Simulation summary

| crystal | symmetry | case | functional | remark | result |
|---|---|---|---|---|---|
| Ga₂CaP₂ | P6₃/mmc, no. 194 | - | PBEsol, with HSE06's band energies | - | momentum relaxation time τm for holes 79 fs; mobility of holes in the c direction for tetragonal, trigonal or hexagonal symmetry 1200 cm²/Vs; μp along the axis of maximum hole mobility, from full matrix elements 1200 cm²/Vs; thermopower magnitude at a hole density of 10¹⁸ cm⁻³ from the same model 270 μV/K; density of states effective mass m*d of holes from HSE06 bands 0.25 m₀; μe ⊥ c (tetragonal, trigonal or hexagonal) 250 cm²/Vs |
| TiCu₂Ag₂S₄ | I4̄2m, no. 121 | carriers: both | PBEsol, with HSE06's band energies | - | momentum relaxation time τm for holes 10 fs; thermopower magnitude at a hole density of 10¹⁸ cm⁻³ from the same model 530 μV/K; density of states effective mass m*d of holes from HSE06 bands 1.41 m₀; ambipolar mobility 29.7 cm²/Vs |
| Al2GeSe | I-42d | - | PBEsol, with HSE06's band energies | - | momentum relaxation time τm for holes 20 fs; mobility of holes in the c direction for tetragonal, trigonal or hexagonal symmetry 43 cm²/Vs; μp along the axis of maximum hole mobility, from full matrix elements 61 cm²/Vs; thermopower magnitude at a hole density of 10¹⁸ cm⁻³ from the same model 540 μV/K; density of states effective mass m*d of holes from HSE06 bands 2.04 m₀; μe ⊥ c (tetragonal, trigonal or hexagonal) 260 cm²/Vs |
| defect chalcopyrite cadmium indium telluride | - | - | PBEsol, with HSE06's band energies | - | momentum relaxation time τm for holes 38 fs; μp along the axis of maximum hole mobility, from full matrix elements 130 cm²/Vs; thermopower magnitude at a hole density of 10¹⁸ cm⁻³ from the same model 390 μV/K; density of states effective mass m*d of holes from HSE06 bands 0.47 m₀; hole weighted mobility μw (mobility × DOS mass^(3/2)) 37 cm²/Vs; hole mobility perpendicular to the c axis in a tetragonal, trigonal or hexagonal crystal 130 cm²/Vs |
| Cd₂SiS₄ | I4̄2m, no. 121 | - | PBEsol, with HSE06's band energies | - | momentum relaxation time τm for holes 12 fs; mobility of holes in the c direction for tetragonal, trigonal or hexagonal symmetry 31 cm²/Vs; μp along the axis of maximum hole mobility, from full matrix elements 31 cm²/Vs; thermopower magnitude at a hole density of 10¹⁸ cm⁻³ from the same model 500 μV/K; density of states effective mass m*d of holes from HSE06 bands 1.37 m₀; μe ⊥ c (tetragonal, trigonal or hexagonal) 160 cm²/Vs |
| TiSrN₂ | P4/nmm, no. 129 | - | PBEsol, with HSE06's band energies | - | momentum relaxation time τm for holes 25 fs; mobility of holes in the c direction for tetragonal, trigonal or hexagonal symmetry 26 cm²/Vs; μp along the axis of maximum hole mobility, from full matrix elements 82 cm²/Vs; thermopower magnitude at a hole density of 10¹⁸ cm⁻³ from the same model 550 μV/K; density of states effective mass m*d of holes from HSE06 bands 1.36 m₀; μe ⊥ c (tetragonal, trigonal or hexagonal) 290 cm²/Vs |
| Ag₃Rb₃As₂ | R3̄m, no. 166 | - | PBEsol, with HSE06's band energies | - | momentum relaxation time τm for holes 5 fs; thermopower magnitude at a hole density of 10¹⁸ cm⁻³ from the same model 610 μV/K; density of states effective mass m*d of holes from HSE06 bands 2.09 m₀; hole weighted mobility μw (mobility × DOS mass^(3/2)) 23 cm²/Vs; hole mobility perpendicular to the c axis in a tetragonal, trigonal or hexagonal crystal 7 cm²/Vs |
| 3R-zirconium dichloride | - | - | PBEsol, with HSE06's band energies | not converged | momentum relaxation time τm for holes 240 fs; mobility of holes in the c direction for tetragonal, trigonal or hexagonal symmetry 4 cm²/Vs; μp along the axis of maximum hole mobility, from full matrix elements 1000 cm²/Vs; hole weighted mobility μw (mobility × DOS mass^(3/2)) 2300 cm²/Vs; hole mobility perpendicular to the c axis in a tetragonal, trigonal or hexagonal crystal 1000 cm²/Vs; electron mobility along the c axis of a tetragonal, trigonal or hexagonal crystal 84 cm²/Vs |
| Al₃CuP₂Te₂ | P4̄m2, no. 115 | - | PBEsol, with HSE06's band energies | not converged | momentum relaxation time τm for holes 85 fs; μp along the axis of maximum hole mobility, from full matrix elements 300 cm²/Vs; hole weighted mobility μw (mobility × DOS mass^(3/2)) 97 cm²/Vs |
| AgAlTe2 | I-42d | - | PBEsol, with HSE06's band energies | - | momentum relaxation time τm for holes 55 fs; mobility of holes in the c direction for tetragonal, trigonal or hexagonal symmetry 250 cm²/Vs; μp along the axis of maximum hole mobility, from full matrix elements 250 cm²/Vs; thermopower magnitude at a hole density of 10¹⁸ cm⁻³ from the same model 380 μV/K; density of states effective mass m*d of holes from HSE06 bands 0.54 m₀; μe ⊥ c (tetragonal, trigonal or hexagonal) 1200 cm²/Vs |
| RhSbSe | P2₁3, no. 198 | - | PBEsol, with HSE06's band energies | not converged | momentum relaxation time τm for holes 79 fs; μp along the axis of maximum hole mobility, from full matrix elements 400 cm²/Vs; hole weighted mobility μw (mobility × DOS mass^(3/2)) 550 cm²/Vs |
| CaP | P-62m | - | PBEsol, with HSE06's band energies | - | momentum relaxation time τm for holes 26 fs; mobility of holes in the c direction for tetragonal, trigonal or hexagonal symmetry 110 cm²/Vs; μp along the axis of maximum hole mobility, from full matrix elements 110 cm²/Vs; thermopower magnitude at a hole density of 10¹⁸ cm⁻³ from the same model 400 μV/K; density of states effective mass m*d of holes from HSE06 bands 0.58 m₀; μe ⊥ c (tetragonal, trigonal or hexagonal) 22 cm²/Vs |
| WS₂ (tungsten disulfide) | P6₃/mmc, no. 194 | - | PBEsol, with HSE06's band energies | - | momentum relaxation time τm for holes 370 fs; mobility of holes in the c direction for tetragonal, trigonal or hexagonal symmetry 640 cm²/Vs; μp along the axis of maximum hole mobility, from full matrix elements 1500 cm²/Vs; thermopower magnitude at a hole density of 10¹⁸ cm⁻³ from the same model 360 μV/K; density of states effective mass m*d of holes from HSE06 bands 0.54 m₀; μe ⊥ c (tetragonal, trigonal or hexagonal) 340 cm²/Vs |